DFT results

Formula & Space group & Theory & Result \\
\hline
Zr12InSn3 & P4/mmm & r²SCAN & interband ε2 (0.5 eV) 83; interband ε2 (0.75 eV) 60; interband ε2 (1 eV) 43; interband ε2 (1.25 eV) 37; interband ε2 (1.5 eV) 30; interband ε2 (2 eV) 16 \\
Pd$_2$SnSb & Pmma, #51 & r²SCAN & interband ε2 (3 eV) 8.3; interband ε2 (5 eV) 6.5 \\
La3Pd4Al2 & C2/m & r²SCAN & interband ε2 (3 eV) 9.7; interband ε2 (5 eV) 7.1 \\
SrY2Ag2 & P4/mbm & r²SCAN & interband ε2 (3 eV) 4.7; interband ε2 (5 eV) 4.7 \\
Mg$_5$Rh$_6$Zn & Immm, #71 & r²SCAN & interband ε2 (0.5 eV) 49; interband ε2 (0.75 eV) 23; interband ε2 (1 eV) 14; interband ε2 (1.25 eV) 11; interband ε2 (1.5 eV) 9.2; interband ε2 (2 eV) 9.6 \\
SrIr$_3$Si$_7$ & R-3c, #167 & r²SCAN & interband ε2 (3 eV) 20; interband ε2 (5 eV) 17 \\
W5SiB2 & I4/mcm & r²SCAN & interband ε2 (3 eV) 12; interband ε2 (5 eV) 12 \\
Zr5CuSb3 & P63/mcm & r²SCAN & interband ε2 (3 eV) 13; interband ε2 (5 eV) 13 \\
MgPd$_4$Pt & Cmmm, #65 & r²SCAN & interband ε2 (3 eV) 11; interband ε2 (5 eV) 4.9 \\
Sc3ZrN3 & I-43m & r²SCAN & interband ε2 (0.5 eV) 50; interband ε2 (0.75 eV) 28; interband ε2 (1 eV) 22; interband ε2 (1.25 eV) 19; interband ε2 (1.5 eV) 13; interband ε2 (2 eV) 8.3 \\
YMgNi$_2$In$_4$ & Amm2, #38 & r²SCAN & interband ε2 (3 eV) 16; interband ε2 (5 eV) 7.5 \\
Chevrel phase CdMo$_6$S$_8$ & - & r²SCAN & interband ε2 (0.5 eV) 19; interband ε2 (0.75 eV) 6.4; interband ε2 (1 eV) 3.6; interband ε2 (1.25 eV) 4.4; interband ε2 (1.5 eV) 8.1; interband ε2 (2 eV) 15 \\
Nb5Mo4Co & P4/mmm & r²SCAN & interband ε2 (3 eV) 21; interband ε2 (5 eV) 19 \\
Ca2Cu3GaGe4 & P-4m2 & r²SCAN & interband ε2 (0.5 eV) 39; interband ε2 (0.75 eV) 25; interband ε2 (1 eV) 18; interband ε2 (1.25 eV) 11; interband ε2 (1.5 eV) 13; interband ε2 (2 eV) 16 \\
Ti$_3$Au$_4$Al$_2$ & P-3m1, #164 & r²SCAN & interband ε2 (0.5 eV) 43; interband ε2 (0.75 eV) 36; interband ε2 (1 eV) 31; interband ε2 (1.25 eV) 31; interband ε2 (1.5 eV) 28; interband ε2 (2 eV) 20 \\
Mg3Si2 & C2/c & r²SCAN & interband ε2 (3 eV) 24; interband ε2 (5 eV) 5.5 \\
Ag6Ga5 & C2/m & r²SCAN & interband ε2 (0.5 eV) 134; interband ε2 (0.75 eV) 94; interband ε2 (1 eV) 70; interband ε2 (1.25 eV) 46; interband ε2 (1.5 eV) 30; interband ε2 (2 eV) 18 \\
ScAgGe & Pnma, #62 & r²SCAN & interband ε2 (3 eV) 16; interband ε2 (5 eV) 7.7 \\
Y$_2$RhZn$_2$ & C2/c, #15 & r²SCAN & interband ε2 (0.5 eV) 84; interband ε2 (0.75 eV) 50; interband ε2 (1 eV) 38; interband ε2 (1.25 eV) 29; interband ε2 (1.5 eV) 23; interband ε2 (2 eV) 15 \\
pyrite-type NiAs2 & Pa-3 & r²SCAN & interband ε2 (3 eV) 30; interband ε2 (5 eV) 9.2 \\
tetragonal MgRh$_{6}$Ru & P4/mmm & r²SCAN & interband ε2 (0.5 eV) 121; interband ε2 (0.75 eV) 97; interband ε2 (1 eV) 94; interband ε2 (1.25 eV) 89; interband ε2 (1.5 eV) 63; interband ε2 (2 eV) 36 \\
Y$_4$PtZn & F-43m, #216 & r²SCAN & interband ε2 (3 eV) 7.4; interband ε2 (5 eV) 8.4 \\
ScNiIn$_2$ & Cmcm, #63 & r²SCAN & interband ε2 (0.5 eV) 38; interband ε2 (0.75 eV) 23; interband ε2 (1 eV) 26; interband ε2 (1.25 eV) 34; interband ε2 (1.5 eV) 27; interband ε2 (2 eV) 18 \\
La6RuZn2 & Amm2 & r²SCAN & interband ε2 (0.5 eV) 104; interband ε2 (0.75 eV) 80; interband ε2 (1 eV) 57; interband ε2 (1.25 eV) 41; interband ε2 (1.5 eV) 33; interband ε2 (2 eV) 20 \\